PET-OMat-S (machine-learned potential) run on BaEu4Cd (space group P4/mmm) finished: bulk modulus B = 13 GPa
MACE-MPA-0 (machine-learned potential) run on Ba2AlAu (space group P3m1) finished: bulk modulus B = 12 GPa
SevenNet-l3i5 (machine-learned potential) run on Ca2Cu3Sn (space group R-3m) finished: bulk modulus B = 62 GPa
PBEsol run on Pt3Tl (space group Pm-3m) finished: bulk modulus B = 216 GPa
HSE06 run on Ti2RhNi (space group P4/mmm) finished: bulk modulus B = 196 GPa
PBEsol run on InGa4As2Sb3 (space group Imm2) finished: bulk modulus B = 55 GPa
PBEsol run on Na4SrP2 (space group R-3m) finished: bulk modulus B = 32 GPa
HSE06 run on Ca2RhAuN (space group P4/mmm) finished: bulk modulus B = 85 GPa